1. MeNH2 adsorbed on β-Si3N4(0001) with 6.0 NH2 and 6.0 NH per nm², undissociated, 0.67 molecules/nm²: r2SCAN+rVV10 deformation energy of the surface 0.01 eV, deformation energy of the adsorbate 0.01 eV, interaction energy of the deformed adsorbate and surface -0.37 eV, nonlocal dispersion term of the adsorption energy -0.16 eV
2. atomic sulfur on the bare TiN(100) surface, coverage of 0.86 × 10¹⁴ cm⁻²: r2SCAN+rVV10 (remark: a bond of the surface opens) deformation energy of the surface 1.52 eV, interaction energy of the deformed adsorbate and surface -5.80 eV, nonlocal dispersion term of the adsorption energy -0.10 eV, zero-point energy change on adsorption 0.04 eV, highest harmonic wavenumber of the adsorbate 513 cm-1
3. MeNCH2 adsorbed on bare Cu(111), undissociated, 1.14 molecules/nm²: r2SCAN+rVV10 deformation energy of the surface 0.10 eV, deformation energy of the adsorbate 0.01 eV, interaction energy of the deformed adsorbate and surface -1.07 eV, nonlocal dispersion term of the adsorption energy -0.29 eV
4. CpH adsorbed on bare Mo(110), undissociated, 0.89 molecules/nm²: r2SCAN+rVV10 deformation energy of the surface 0.35 eV, deformation energy of the adsorbate 2.01 eV, interaction energy of the deformed adsorbate and surface -5.17 eV, nonlocal dispersion term of the adsorption energy -0.57 eV
5. benzaldehyde adsorbed on amorphous SiO2 with 4.1 F per nm², undissociated, 0.69 molecules/nm²: r2SCAN+rVV10 (remark: one small patch, and a learned potential made the glass; the surface is metastable, as it has a lower form) deformation energy of the surface 0.10 eV, deformation energy of the adsorbate 0.02 eV, interaction energy of the deformed adsorbate and surface -0.94 eV, nonlocal dispersion term of the adsorption energy -0.54 eV
6. Br₂ over Ir(111) partly covered by a (2×2) O adlayer of one-quarter monolayer in fcc threefold hollows, undissociated, 0.98 molecules/nm²: r2SCAN+rVV10 (remark: at best metastable, as a reacted form is lower in r2SCAN+rVV10) deformation energy of the surface 0.05 eV, deformation energy of the adsorbate 0.25 eV, interaction energy of the deformed adsorbate and surface -1.61 eV, nonlocal dispersion term of the adsorption energy -0.36 eV, zero-point energy change on adsorption 0.01 eV, highest harmonic wavenumber of the adsorbate 205 cm-1
7. TaCl₅ on 1 ML H-capped Si(110) (one H atop each top Si), undissociated, 0.80 molecules/nm²: r2SCAN+rVV10 deformation energy of the surface 0.04 eV, deformation energy of the adsorbate 0.16 eV, interaction energy of the deformed adsorbate and surface -0.66 eV, nonlocal dispersion term of the adsorption energy -0.38 eV, zero-point energy change on adsorption 0.01 eV, highest harmonic wavenumber of the adsorbate 418 cm-1
8. HfCp2Cl2 adsorbed on amorphous Al2O3 with 7.2 OH per nm², undissociated, 0.90 molecules/nm²: r2SCAN+rVV10 (remark: one small patch, and a learned potential made the glass; the surface is metastable, as it has a lower form) deformation energy of the surface 0.72 eV, deformation energy of the adsorbate 1.31 eV, interaction energy of the deformed adsorbate and surface -3.41 eV, nonlocal dispersion term of the adsorption energy -0.67 eV